Relaxed structures from a DFT study of C at the coincidence interface of Mo(110) with two sheets of graphene

They can include metastable forms and reference structures, such as a clean host or a free molecule. Learned potentials proposed many of the starting structures, and made any amorphous part.

A slab (C89Mo96), relaxed in r2SCAN+rVV10 with the first 60 atoms held:
185
Lattice="1.8149 10.2666 0 -9.9819 5.1333 0 0 0 30.06" pbc="T T F"
C -5.473 10.73 9.573
C -4.086 11.024 9.614
C -4.894 8.398 9.722
C -5.863 9.403 9.737
C -6.438 11.729 9.739
C -3.52 8.694 9.757
C -3.122 10.023 9.778
C -3.699 12.345 9.825
C -6.036 13.057 9.795
C -4.665 13.352 9.801
C -5.284 7.086 10
C -2.564 7.698 10.038
C -6.088 4.4 10.061
C -4.325 6.07 10.112
C -2.96 6.374 10.145
C -7.204 9.109 10.107
C -1.772 10.313 10.148
C -7.791 11.437 10.077
C -6.99 14.052 10.092
C -4.173 2.376 10.19
C -4.732 4.732 10.185
C -8.411 5.111 10.191
C -7.046 5.419 10.156
C -6.639 6.76 10.165
C 1.209 7.289 10.248
C -1.184 7.99 10.241
C -8.188 10.099 10.226
C -3.769 3.719 10.337
C -2.386 4.034 10.342
C 0.403 4.657 10.347
C -1.989 5.363 10.343
C -0.193 6.996 10.321
C -8.987 7.451 10.337
C -7.604 7.77 10.289
C -0.783 9.33 10.274
C -1.373 11.651 10.318
C -8.371 13.76 10.276
C -1.795 1.696 10.385
C 0.005 3.324 10.447
C -0.593 5.658 10.414
C -9.383 6.122 10.379
C 0.618 9.624 10.358
C -0.797 0.695 10.466
C -1.396 3.029 10.454
Mo -7.962 4.524 12.526
Mo -5.227 4.489 12.514
Mo -3.43 7.044 12.519
Mo -6.158 7.075 12.505
Mo -7.042 9.609 12.515
Mo -7.939 12.18 12.54
Mo -2.529 12.222 12.537
Mo -1.604 1.899 12.626
Mo -2.489 4.467 12.597
Mo 0.206 4.518 12.61
Mo -8.897 7.095 12.6
Mo -0.707 7.073 12.592
Mo -4.327 9.641 12.594
Mo -1.64 9.649 12.56
Mo 1.114 9.608 12.603
Mo -5.235 12.199 12.588
C -4.862 10.663 4.8
C -4.314 10.105 6.085
C -5.416 11.207 6.088
C -4.78 8.794 6.454
C -2.958 10.459 6.46
C -6.775 10.85 6.453
C -4.953 12.513 6.472
C -6.143 8.515 6.591
C -7.143 9.531 6.589
C -2.011 9.451 6.639
C -2.59 11.777 6.609
C -7.721 11.857 6.637
C -3.59 12.793 6.61
C -3.805 7.815 6.669
C -2.421 8.117 6.675
C -7.311 13.191 6.689
C -5.927 13.493 6.686
C 0.895 6.416 6.796
C -1.457 7.12 6.827
C -6.543 7.201 6.843
C -0.079 7.425 6.818
C 0.328 8.749 6.829
C -8.5 9.223 6.847
C -0.647 9.758 6.812
C -8.276 14.188 6.847
C -3.049 1.817 6.871
C -5.005 3.841 6.856
C -7.344 4.546 6.883
C -5.975 4.853 6.909
C 0.5 5.089 6.895
C -5.573 6.19 6.904
C -4.203 6.496 6.871
C -0.252 11.085 6.921
C -0.69 1.122 7.036
C -2.651 3.146 7.011
C -3.632 4.152 6.98
C -0.876 4.786 7.016
C -9.693 5.252 6.978
C -3.229 5.484 6.976
C -8.318 5.558 6.984
C -1.855 5.789 6.959
C -7.916 6.891 6.972
C -8.897 7.895 6.997
C -0.288 2.453 7.079
C -1.277 3.456 7.078
Mo -6.164 3.215 14.708
Mo -3.447 3.212 14.74
Mo -7.05 5.778 14.701
Mo -4.333 5.789 14.698
Mo -2.513 8.336 14.733
Mo 0.204 8.344 14.741
Mo -7.935 8.355 14.733
Mo -5.224 8.352 14.702
Mo -8.848 10.924 14.735
Mo -6.142 10.929 14.715
Mo -3.435 10.903 14.725
Mo -0.723 10.903 14.748
Mo -7.059 13.487 14.735
Mo -0.7 3.216 14.78
Mo -9.772 5.779 14.768
Mo -1.61 5.783 14.761
Mo -1.616 1.932 16.973
Mo -7.956 4.495 16.957
Mo -5.245 4.502 16.956
Mo -2.526 4.503 16.963
Mo 0.214 4.498 16.97
Mo -8.859 7.061 16.963
Mo -6.141 7.063 16.954
Mo -3.431 7.068 16.956
Mo -0.698 7.061 16.969
Mo -7.048 9.631 16.96
Mo -4.335 9.632 16.953
Mo -1.615 9.628 16.967
Mo 1.109 9.633 16.971
Mo -7.958 12.2 16.965
Mo -5.238 12.198 16.955
Mo -2.525 12.2 16.964
Mo -6.149 3.218 19.192
Mo -3.429 3.216 19.193
Mo -0.702 3.215 19.19
Mo -9.775 5.781 19.191
Mo -7.053 5.782 19.192
Mo -4.333 5.782 19.192
Mo -1.611 5.781 19.19
Mo -7.957 8.348 19.193
Mo -5.238 8.347 19.191
Mo -2.519 8.349 19.19
Mo 0.205 8.348 19.197
Mo -8.866 10.914 19.197
Mo -6.144 10.914 19.191
Mo -3.428 10.916 19.191
Mo -0.706 10.916 19.198
Mo -7.053 13.481 19.19
Mo -1.61 1.931 21.426
Mo -7.961 4.5 21.427
Mo -5.241 4.498 21.426
Mo -2.518 4.497 21.427
Mo 0.205 4.499 21.426
Mo -8.869 7.066 21.427
Mo -6.146 7.065 21.426
Mo -3.425 7.063 21.426
Mo -0.703 7.066 21.428
Mo -7.053 9.629 21.426
Mo -4.331 9.631 21.425
Mo -1.611 9.633 21.427
Mo 1.113 9.631 21.428
Mo -7.961 12.197 21.427
Mo -5.24 12.199 21.425
Mo -2.519 12.2 21.426
Mo -6.148 3.216 23.557
Mo -3.425 3.216 23.554
Mo -0.702 3.215 23.555
Mo -9.777 5.782 23.555
Mo -7.055 5.78 23.556
Mo -4.331 5.783 23.556
Mo -1.61 5.782 23.555
Mo -7.961 8.347 23.554
Mo -5.239 8.348 23.556
Mo -2.519 8.35 23.556
Mo 0.205 8.348 23.555
Mo -8.869 10.914 23.554
Mo -6.145 10.914 23.555
Mo -3.426 10.916 23.555
Mo -0.703 10.916 23.554
Mo -7.053 13.481 23.556

A slab (C88Mo96), relaxed in r2SCAN+rVV10 with the first 60 atoms held:
184
Lattice="1.8149 10.2666 0 -9.9819 5.1333 0 0 0 30.06" pbc="T T F"
C -5.473 10.73 9.573
C -4.086 11.024 9.614
C -4.894 8.398 9.722
C -5.863 9.403 9.737
C -6.438 11.729 9.739
C -3.52 8.694 9.757
C -3.122 10.023 9.778
C -3.699 12.345 9.825
C -6.036 13.057 9.795
C -4.665 13.352 9.801
C -5.284 7.086 10
C -2.564 7.698 10.038
C -6.088 4.4 10.061
C -4.325 6.07 10.112
C -2.96 6.374 10.145
C -7.204 9.109 10.107
C -1.772 10.313 10.148
C -7.791 11.437 10.077
C -6.99 14.052 10.092
C -4.173 2.376 10.19
C -4.732 4.732 10.185
C -8.411 5.111 10.191
C -7.046 5.419 10.156
C -6.639 6.76 10.165
C 1.209 7.289 10.248
C -1.184 7.99 10.241
C -8.188 10.099 10.226
C -3.769 3.719 10.337
C -2.386 4.034 10.342
C 0.403 4.657 10.347
C -1.989 5.363 10.343
C -0.193 6.996 10.321
C -8.987 7.451 10.337
C -7.604 7.77 10.289
C -0.783 9.33 10.274
C -1.373 11.651 10.318
C -8.371 13.76 10.276
C -1.795 1.696 10.385
C 0.005 3.324 10.447
C -0.593 5.658 10.414
C -9.383 6.122 10.379
C 0.618 9.624 10.358
C -0.797 0.695 10.466
C -1.396 3.029 10.454
Mo -7.962 4.524 12.526
Mo -5.227 4.489 12.514
Mo -3.43 7.044 12.519
Mo -6.158 7.075 12.505
Mo -7.042 9.609 12.515
Mo -7.939 12.18 12.54
Mo -2.529 12.222 12.537
Mo -1.604 1.899 12.626
Mo -2.489 4.467 12.597
Mo 0.206 4.518 12.61
Mo -8.897 7.095 12.6
Mo -0.707 7.073 12.592
Mo -4.327 9.641 12.594
Mo -1.64 9.649 12.56
Mo 1.114 9.608 12.603
Mo -5.235 12.199 12.588
C -4.309 9.603 6.506
C -5.29 10.61 6.48
C -4.886 11.941 6.519
C -4.711 8.275 6.607
C -1.957 8.905 6.64
C -2.934 9.911 6.557
C -6.664 10.303 6.562
C -2.533 11.24 6.634
C -7.642 11.309 6.617
C -3.513 12.246 6.617
C -7.24 12.639 6.614
C -5.865 12.946 6.594
C -7.28 4.004 6.724
C 0.971 5.87 6.749
C -3.733 7.272 6.71
C -2.359 7.577 6.704
C -6.083 7.971 6.698
C 0.393 8.205 6.723
C -7.063 8.977 6.691
C -0.586 9.212 6.72
C -8.216 13.644 6.716
C -4.929 3.303 6.764
C -5.908 4.31 6.78
C -8.257 5.009 6.826
C -5.506 5.638 6.826
C -4.134 5.947 6.828
C -6.483 6.646 6.815
C -1.382 6.572 6.804
C -0.009 6.876 6.754
C -0.186 10.539 6.812
C -1.166 11.544 6.801
C -7.815 14.97 6.819
C -0.628 0.575 6.899
C -2.581 2.603 6.923
C -3.56 3.61 6.892
C 0.571 4.545 6.87
C -3.157 4.94 6.91
C -1.783 5.246 6.915
C -7.855 6.338 6.882
C -8.832 7.345 6.935
C -8.431 8.673 6.852
C -0.225 1.904 6.977
C -1.206 2.91 6.995
C -0.802 4.241 6.964
Mo -6.164 3.215 14.708
Mo -3.447 3.212 14.74
Mo -7.05 5.778 14.701
Mo -4.333 5.789 14.697
Mo -2.513 8.336 14.733
Mo 0.204 8.344 14.741
Mo -7.935 8.355 14.732
Mo -5.224 8.352 14.702
Mo -8.848 10.924 14.735
Mo -6.143 10.929 14.714
Mo -3.435 10.903 14.724
Mo -0.723 10.904 14.747
Mo -7.059 13.488 14.734
Mo -0.7 3.216 14.78
Mo -9.772 5.78 14.768
Mo -1.61 5.783 14.761
Mo -1.616 1.932 16.972
Mo -7.956 4.495 16.957
Mo -5.245 4.502 16.955
Mo -2.526 4.503 16.963
Mo 0.214 4.498 16.97
Mo -8.859 7.061 16.963
Mo -6.141 7.063 16.954
Mo -3.431 7.068 16.955
Mo -0.698 7.061 16.969
Mo -7.048 9.631 16.96
Mo -4.335 9.632 16.953
Mo -1.614 9.628 16.967
Mo 1.109 9.633 16.971
Mo -7.958 12.2 16.964
Mo -5.238 12.198 16.955
Mo -2.525 12.2 16.964
Mo -6.149 3.218 19.192
Mo -3.429 3.216 19.193
Mo -0.702 3.215 19.19
Mo -9.775 5.782 19.191
Mo -7.053 5.782 19.192
Mo -4.333 5.782 19.191
Mo -1.611 5.781 19.19
Mo -7.957 8.348 19.193
Mo -5.238 8.347 19.191
Mo -2.519 8.349 19.189
Mo 0.205 8.348 19.197
Mo -8.866 10.914 19.197
Mo -6.144 10.914 19.19
Mo -3.428 10.916 19.191
Mo -0.706 10.916 19.198
Mo -7.052 13.481 19.19
Mo -1.61 1.931 21.426
Mo -7.961 4.5 21.426
Mo -5.24 4.498 21.426
Mo -2.518 4.497 21.426
Mo 0.205 4.499 21.426
Mo -8.869 7.066 21.427
Mo -6.146 7.065 21.425
Mo -3.425 7.063 21.426
Mo -0.703 7.066 21.428
Mo -7.053 9.63 21.426
Mo -4.331 9.631 21.425
Mo -1.61 9.633 21.427
Mo 1.113 9.631 21.428
Mo -7.961 12.197 21.427
Mo -5.24 12.199 21.425
Mo -2.519 12.2 21.426
Mo -6.148 3.216 23.556
Mo -3.425 3.216 23.554
Mo -0.702 3.215 23.555
Mo -9.777 5.782 23.555
Mo -7.055 5.78 23.556
Mo -4.331 5.783 23.555
Mo -1.61 5.782 23.554
Mo -7.961 8.347 23.554
Mo -5.239 8.348 23.556
Mo -2.519 8.35 23.556
Mo 0.205 8.348 23.555
Mo -8.868 10.914 23.554
Mo -6.145 10.915 23.555
Mo -3.426 10.916 23.555
Mo -0.703 10.916 23.554
Mo -7.053 13.481 23.556

A slab (C89Mo96), relaxed in r2SCAN+rVV10 with the first 60 atoms held:
185
Lattice="1.8149 10.2666 0 -9.9819 5.1333 0 0 0 30.06" pbc="T T F"
C -5.473 10.73 9.573
C -4.086 11.024 9.614
C -4.894 8.398 9.722
C -5.863 9.403 9.737
C -6.438 11.729 9.739
C -3.52 8.694 9.757
C -3.122 10.023 9.778
C -3.699 12.345 9.825
C -6.036 13.057 9.795
C -4.665 13.352 9.801
C -5.284 7.086 10
C -2.564 7.698 10.038
C -6.088 4.4 10.061
C -4.325 6.07 10.112
C -2.96 6.374 10.145
C -7.204 9.109 10.107
C -1.772 10.313 10.148
C -7.791 11.437 10.077
C -6.99 14.052 10.092
C -4.173 2.376 10.19
C -4.732 4.732 10.185
C -8.411 5.111 10.191
C -7.046 5.419 10.156
C -6.639 6.76 10.165
C 1.209 7.289 10.248
C -1.184 7.99 10.241
C -8.188 10.099 10.226
C -3.769 3.719 10.337
C -2.386 4.034 10.342
C 0.403 4.657 10.347
C -1.989 5.363 10.343
C -0.193 6.996 10.321
C -8.987 7.451 10.337
C -7.604 7.77 10.289
C -0.783 9.33 10.274
C -1.373 11.651 10.318
C -8.371 13.76 10.276
C -1.795 1.696 10.385
C 0.005 3.324 10.447
C -0.593 5.658 10.414
C -9.383 6.122 10.379
C 0.618 9.624 10.358
C -0.797 0.695 10.466
C -1.396 3.029 10.454
Mo -7.962 4.524 12.526
Mo -5.227 4.489 12.514
Mo -3.43 7.044 12.519
Mo -6.158 7.075 12.505
Mo -7.042 9.609 12.515
Mo -7.939 12.18 12.54
Mo -2.529 12.222 12.537
Mo -1.604 1.899 12.626
Mo -2.489 4.467 12.597
Mo 0.206 4.518 12.61
Mo -8.897 7.095 12.6
Mo -0.707 7.073 12.592
Mo -4.327 9.641 12.594
Mo -1.64 9.649 12.56
Mo 1.114 9.608 12.603
Mo -5.235 12.199 12.588
C -0.543 9.793 4.854
C -0.831 9.002 6.094
C -0.365 10.489 6.171
C -2.218 8.747 6.404
C -3.171 9.761 6.352
C -2.757 11.113 6.384
C 0.18 8.038 6.456
C -4.542 9.46 6.49
C -5.522 10.467 6.488
C -1.4 11.438 6.499
C -5.115 11.802 6.46
C -3.738 12.112 6.504
C -7.466 12.497 6.532
C -6.09 12.807 6.518
C -8.444 13.502 6.456
C -8.034 14.848 6.544
C -0.821 0.459 6.598
C -7.503 3.87 6.646
C -5.157 3.164 6.724
C -8.482 4.874 6.718
C -0.229 6.746 6.741
C -2.591 7.446 6.703
C -4.94 8.14 6.693
C -6.886 10.163 6.661
C -7.865 11.171 6.673
C -2.814 2.458 6.832
C -6.136 4.171 6.772
C -1.609 6.438 6.84
C -3.963 7.139 6.808
C -6.309 7.836 6.834
C -7.287 8.842 6.841
C -0.451 1.758 6.908
C -3.793 3.468 6.903
C -5.734 5.497 6.9
C 0.75 5.737 6.852
C -4.361 5.81 6.941
C -8.084 6.196 6.902
C -6.709 6.506 6.912
C -1.436 2.77 6.97
C 0.347 4.412 7.016
C -3.386 4.8 7.003
C -2.01 5.119 7.015
C -9.058 7.201 6.996
C -8.656 8.537 7.001
C -1.032 4.097 7.06
Mo -6.164 3.215 14.708
Mo -3.447 3.211 14.74
Mo -7.05 5.778 14.701
Mo -4.333 5.789 14.698
Mo -2.513 8.336 14.733
Mo 0.204 8.344 14.741
Mo -7.935 8.355 14.732
Mo -5.224 8.352 14.702
Mo -8.848 10.924 14.735
Mo -6.142 10.929 14.714
Mo -3.435 10.903 14.724
Mo -0.723 10.903 14.747
Mo -7.059 13.487 14.734
Mo -0.7 3.216 14.78
Mo -9.772 5.779 14.768
Mo -1.61 5.783 14.761
Mo -1.616 1.932 16.972
Mo -7.956 4.495 16.957
Mo -5.245 4.502 16.955
Mo -2.526 4.503 16.963
Mo 0.214 4.498 16.969
Mo -8.859 7.061 16.963
Mo -6.141 7.063 16.954
Mo -3.431 7.068 16.955
Mo -0.698 7.061 16.969
Mo -7.048 9.631 16.96
Mo -4.335 9.632 16.953
Mo -1.614 9.628 16.966
Mo 1.109 9.633 16.971
Mo -7.958 12.2 16.964
Mo -5.238 12.197 16.954
Mo -2.525 12.2 16.964
Mo -6.149 3.217 19.192
Mo -3.429 3.216 19.193
Mo -0.702 3.215 19.19
Mo -9.775 5.781 19.191
Mo -7.053 5.782 19.192
Mo -4.333 5.782 19.191
Mo -1.611 5.781 19.19
Mo -7.957 8.348 19.192
Mo -5.238 8.346 19.191
Mo -2.519 8.349 19.189
Mo 0.205 8.348 19.196
Mo -8.866 10.914 19.196
Mo -6.144 10.914 19.19
Mo -3.428 10.916 19.191
Mo -0.706 10.915 19.197
Mo -7.052 13.481 19.19
Mo -1.61 1.931 21.426
Mo -7.961 4.5 21.426
Mo -5.241 4.498 21.425
Mo -2.517 4.497 21.426
Mo 0.205 4.499 21.425
Mo -8.869 7.066 21.426
Mo -6.146 7.065 21.425
Mo -3.425 7.063 21.425
Mo -0.703 7.066 21.427
Mo -7.053 9.629 21.425
Mo -4.331 9.631 21.424
Mo -1.61 9.632 21.427
Mo 1.114 9.63 21.427
Mo -7.961 12.197 21.427
Mo -5.24 12.199 21.425
Mo -2.519 12.2 21.426
Mo -6.148 3.216 23.556
Mo -3.425 3.216 23.554
Mo -0.702 3.215 23.555
Mo -9.777 5.782 23.554
Mo -7.055 5.78 23.555
Mo -4.331 5.783 23.555
Mo -1.61 5.781 23.554
Mo -7.961 8.347 23.553
Mo -5.239 8.348 23.555
Mo -2.519 8.349 23.555
Mo 0.205 8.348 23.554
Mo -8.869 10.913 23.553
Mo -6.145 10.914 23.555
Mo -3.426 10.915 23.555
Mo -0.703 10.916 23.554
Mo -7.053 13.48 23.555

A slab (C88Mo96), relaxed in r2SCAN+rVV10 with the first 60 atoms held:
184
Lattice="1.8149 10.2666 0 -9.9819 5.1333 0 0 0 30.06" pbc="T T F"
C -5.473 10.73 9.573
C -4.086 11.024 9.614
C -4.894 8.398 9.722
C -5.863 9.403 9.737
C -6.438 11.729 9.739
C -3.52 8.694 9.757
C -3.122 10.023 9.778
C -3.699 12.345 9.825
C -6.036 13.057 9.795
C -4.665 13.352 9.801
C -5.284 7.086 10
C -2.564 7.698 10.038
C -6.088 4.4 10.061
C -4.325 6.07 10.112
C -2.96 6.374 10.145
C -7.204 9.109 10.107
C -1.772 10.313 10.148
C -7.791 11.437 10.077
C -6.99 14.052 10.092
C -4.173 2.376 10.19
C -4.732 4.732 10.185
C -8.411 5.111 10.191
C -7.046 5.419 10.156
C -6.639 6.76 10.165
C 1.209 7.289 10.248
C -1.184 7.99 10.241
C -8.188 10.099 10.226
C -3.769 3.719 10.337
C -2.386 4.034 10.342
C 0.403 4.657 10.347
C -1.989 5.363 10.343
C -0.193 6.996 10.321
C -8.987 7.451 10.337
C -7.604 7.77 10.289
C -0.783 9.33 10.274
C -1.373 11.651 10.318
C -8.371 13.76 10.276
C -1.795 1.696 10.385
C 0.005 3.324 10.447
C -0.593 5.658 10.414
C -9.383 6.122 10.379
C 0.618 9.624 10.358
C -0.797 0.695 10.466
C -1.396 3.029 10.454
Mo -7.962 4.524 12.526
Mo -5.227 4.489 12.514
Mo -3.43 7.044 12.519
Mo -6.158 7.075 12.505
Mo -7.042 9.609 12.515
Mo -7.939 12.18 12.54
Mo -2.529 12.222 12.537
Mo -1.604 1.899 12.626
Mo -2.489 4.467 12.597
Mo 0.206 4.518 12.61
Mo -8.897 7.095 12.6
Mo -0.707 7.073 12.592
Mo -4.327 9.641 12.594
Mo -1.64 9.649 12.56
Mo 1.114 9.608 12.603
Mo -5.235 12.199 12.588
C -4.482 9.674 6.499
C -3.107 9.982 6.543
C -5.463 10.681 6.485
C -5.059 12.012 6.525
C -4.884 8.347 6.602
C -2.13 8.976 6.624
C -6.837 10.374 6.577
C -2.706 11.311 6.623
C -7.815 11.38 6.634
C -3.686 12.317 6.613
C -7.412 12.71 6.633
C -6.039 13.017 6.61
C -7.453 4.075 6.74
C -3.906 7.343 6.697
C -2.532 7.647 6.687
C -6.256 8.043 6.707
C 0.22 8.276 6.727
C -7.236 9.049 6.706
C -0.759 9.283 6.714
C -8.389 13.715 6.732
C -5.103 3.374 6.762
C -6.081 4.381 6.787
C -8.43 5.08 6.846
C -5.679 5.71 6.83
C 0.797 5.941 6.759
C -4.306 6.018 6.821
C -1.555 6.643 6.793
C -6.656 6.718 6.827
C -0.182 6.947 6.754
C -0.359 10.609 6.812
C -1.34 11.615 6.796
C -7.989 15.041 6.838
C -0.801 0.646 6.911
C -2.754 2.674 6.922
C -3.733 3.681 6.888
C 0.397 4.616 6.879
C -3.33 5.011 6.903
C -1.956 5.317 6.908
C -8.028 6.409 6.9
C -8.604 8.744 6.868
C -0.399 1.975 6.989
C -1.38 2.981 6.999
C -0.976 4.312 6.966
C -9.006 7.416 6.952
Mo -6.163 3.215 14.708
Mo -3.447 3.212 14.74
Mo -7.05 5.778 14.701
Mo -4.333 5.789 14.698
Mo -2.513 8.337 14.733
Mo 0.204 8.345 14.741
Mo -7.935 8.356 14.732
Mo -5.223 8.353 14.702
Mo -8.848 10.924 14.735
Mo -6.142 10.929 14.714
Mo -3.435 10.903 14.724
Mo -0.723 10.904 14.747
Mo -7.059 13.488 14.734
Mo -0.7 3.216 14.78
Mo -9.771 5.78 14.768
Mo -1.61 5.783 14.761
Mo -1.616 1.932 16.972
Mo -7.955 4.495 16.957
Mo -5.245 4.502 16.955
Mo -2.526 4.504 16.963
Mo 0.214 4.498 16.97
Mo -8.858 7.062 16.963
Mo -6.141 7.063 16.954
Mo -3.43 7.069 16.955
Mo -0.698 7.061 16.969
Mo -7.047 9.631 16.96
Mo -4.334 9.632 16.953
Mo -1.614 9.629 16.967
Mo 1.109 9.634 16.971
Mo -7.957 12.201 16.964
Mo -5.238 12.198 16.955
Mo -2.524 12.2 16.964
Mo -6.148 3.218 19.192
Mo -3.428 3.216 19.193
Mo -0.701 3.216 19.19
Mo -9.775 5.782 19.191
Mo -7.053 5.783 19.192
Mo -4.332 5.782 19.191
Mo -1.61 5.782 19.19
Mo -7.957 8.348 19.193
Mo -5.237 8.347 19.191
Mo -2.519 8.349 19.189
Mo 0.206 8.348 19.196
Mo -8.865 10.914 19.197
Mo -6.144 10.915 19.19
Mo -3.428 10.916 19.191
Mo -0.706 10.916 19.198
Mo -7.052 13.481 19.19
Mo -1.609 1.932 21.426
Mo -7.961 4.501 21.426
Mo -5.24 4.499 21.426
Mo -2.517 4.498 21.426
Mo 0.206 4.5 21.426
Mo -8.868 7.067 21.427
Mo -6.145 7.065 21.425
Mo -3.424 7.064 21.425
Mo -0.702 7.066 21.428
Mo -7.052 9.63 21.426
Mo -4.331 9.632 21.425
Mo -1.61 9.633 21.427
Mo 1.114 9.631 21.428
Mo -7.96 12.198 21.427
Mo -5.24 12.2 21.425
Mo -2.518 12.201 21.426
Mo -6.147 3.217 23.556
Mo -3.424 3.217 23.554
Mo -0.702 3.216 23.555
Mo -9.777 5.783 23.555
Mo -7.055 5.781 23.555
Mo -4.33 5.784 23.555
Mo -1.609 5.782 23.554
Mo -7.96 8.348 23.554
Mo -5.238 8.349 23.556
Mo 0.206 8.349 23.555
Mo -2.518 8.35 23.555
Mo -8.868 10.914 23.554
Mo -6.145 10.915 23.555
Mo -3.425 10.916 23.555
Mo -0.702 10.917 23.554
Mo -7.052 13.481 23.556

A slab (C88Mo96), relaxed in r2SCAN+rVV10 with the first 60 atoms held:
184
Lattice="1.8149 10.2666 0 -9.9819 5.1333 0 0 0 30.06" pbc="T T F"
C -5.473 10.73 9.573
C -4.086 11.024 9.614
C -4.894 8.398 9.722
C -5.863 9.403 9.737
C -6.438 11.729 9.739
C -3.52 8.694 9.757
C -3.122 10.023 9.778
C -3.699 12.345 9.825
C -6.036 13.057 9.795
C -4.665 13.352 9.801
C -5.284 7.086 10
C -2.564 7.698 10.038
C -6.088 4.4 10.061
C -4.325 6.07 10.112
C -2.96 6.374 10.145
C -7.204 9.109 10.107
C -1.772 10.313 10.148
C -7.791 11.437 10.077
C -6.99 14.052 10.092
C -4.173 2.376 10.19
C -4.732 4.732 10.185
C -8.411 5.111 10.191
C -7.046 5.419 10.156
C -6.639 6.76 10.165
C 1.209 7.289 10.248
C -1.184 7.99 10.241
C -8.188 10.099 10.226
C -3.769 3.719 10.337
C -2.386 4.034 10.342
C 0.403 4.657 10.347
C -1.989 5.363 10.343
C -0.193 6.996 10.321
C -8.987 7.451 10.337
C -7.604 7.77 10.289
C -0.783 9.33 10.274
C -1.373 11.651 10.318
C -8.371 13.76 10.276
C -1.795 1.696 10.385
C 0.005 3.324 10.447
C -0.593 5.658 10.414
C -9.383 6.122 10.379
C 0.618 9.624 10.358
C -0.797 0.695 10.466
C -1.396 3.029 10.454
Mo -7.962 4.524 12.526
Mo -5.227 4.489 12.514
Mo -3.43 7.044 12.519
Mo -6.158 7.075 12.505
Mo -7.042 9.609 12.515
Mo -7.939 12.18 12.54
Mo -2.529 12.222 12.537
Mo -1.604 1.899 12.626
Mo -2.489 4.467 12.597
Mo 0.206 4.518 12.61
Mo -8.897 7.095 12.6
Mo -0.707 7.073 12.592
Mo -4.327 9.641 12.594
Mo -1.64 9.649 12.56
Mo 1.114 9.608 12.603
Mo -5.235 12.199 12.588
C -4.281 9.452 6.527
C -5.262 10.459 6.496
C -4.858 11.79 6.523
C -4.683 8.125 6.634
C -2.907 9.76 6.575
C -6.636 10.152 6.584
C -2.505 11.09 6.642
C -7.614 11.158 6.637
C -3.485 12.096 6.618
C -7.212 12.488 6.624
C -5.838 12.795 6.596
C -7.252 3.854 6.722
C -3.705 7.122 6.737
C -2.332 7.426 6.732
C -6.056 7.821 6.723
C 0.42 8.054 6.743
C -7.035 8.827 6.717
C -1.93 8.754 6.664
C -0.558 9.061 6.739
C -8.188 13.493 6.728
C -4.901 3.153 6.764
C -5.88 4.159 6.78
C -8.229 4.858 6.831
C -5.479 5.487 6.838
C 0.999 5.72 6.774
C -4.106 5.796 6.848
C -1.354 6.422 6.832
C -6.455 6.495 6.832
C 0.019 6.725 6.78
C -0.158 10.388 6.825
C -1.138 11.393 6.811
C -7.787 14.82 6.828
C -0.6 0.424 6.911
C -2.553 2.453 6.934
C -3.533 3.459 6.901
C 0.599 4.394 6.895
C -3.13 4.789 6.928
C -1.755 5.096 6.939
C -7.827 6.187 6.895
C -8.403 8.522 6.877
C -0.198 1.753 6.992
C -1.179 2.759 7.011
C -0.775 4.09 6.986
C -8.805 7.193 6.953
Mo -6.163 3.214 14.708
Mo -3.447 3.212 14.74
Mo -7.05 5.778 14.701
Mo -4.333 5.789 14.697
Mo -2.513 8.336 14.732
Mo 0.204 8.344 14.741
Mo -7.935 8.355 14.732
Mo -5.224 8.352 14.702
Mo -8.848 10.924 14.735
Mo -6.142 10.929 14.714
Mo -3.435 10.903 14.724
Mo -0.723 10.903 14.747
Mo -7.059 13.487 14.734
Mo -0.7 3.216 14.78
Mo -9.772 5.779 14.768
Mo -1.61 5.783 14.76
Mo -1.616 1.932 16.972
Mo -7.956 4.495 16.957
Mo -5.245 4.502 16.955
Mo -2.526 4.503 16.963
Mo 0.214 4.498 16.97
Mo -8.859 7.061 16.963
Mo -6.141 7.063 16.954
Mo -3.431 7.068 16.955
Mo -0.698 7.061 16.969
Mo -7.048 9.631 16.96
Mo -4.335 9.632 16.953
Mo -1.614 9.628 16.967
Mo 1.109 9.633 16.971
Mo -7.957 12.2 16.964
Mo -5.238 12.197 16.954
Mo -2.525 12.2 16.964
Mo -6.149 3.218 19.192
Mo -3.429 3.216 19.193
Mo -0.702 3.215 19.19
Mo -9.775 5.781 19.191
Mo -7.053 5.782 19.192
Mo -4.333 5.782 19.191
Mo -1.611 5.781 19.19
Mo -7.957 8.348 19.193
Mo -5.238 8.346 19.191
Mo -2.519 8.349 19.189
Mo 0.205 8.348 19.196
Mo -8.866 10.914 19.196
Mo -6.144 10.914 19.19
Mo -3.428 10.916 19.191
Mo -0.706 10.915 19.197
Mo -7.052 13.481 19.19
Mo -1.609 1.931 21.426
Mo -7.961 4.5 21.426
Mo -5.24 4.498 21.425
Mo -2.518 4.497 21.426
Mo 0.205 4.499 21.425
Mo -8.869 7.066 21.426
Mo -6.146 7.064 21.425
Mo -3.425 7.063 21.425
Mo -0.703 7.066 21.427
Mo -7.053 9.629 21.425
Mo -4.331 9.631 21.424
Mo -1.61 9.632 21.427
Mo 1.114 9.63 21.428
Mo -7.961 12.197 21.427
Mo -5.24 12.199 21.425
Mo -2.519 12.2 21.426
Mo -6.148 3.215 23.556
Mo -3.425 3.216 23.554
Mo -0.702 3.215 23.555
Mo -9.777 5.782 23.555
Mo -7.055 5.78 23.555
Mo -4.331 5.783 23.555
Mo -1.61 5.781 23.554
Mo -7.961 8.347 23.553
Mo -5.238 8.348 23.555
Mo -2.519 8.35 23.555
Mo 0.206 8.348 23.554
Mo -8.869 10.913 23.553
Mo -6.145 10.914 23.555
Mo -3.426 10.915 23.555
Mo -0.703 10.916 23.554
Mo -7.053 13.48 23.555
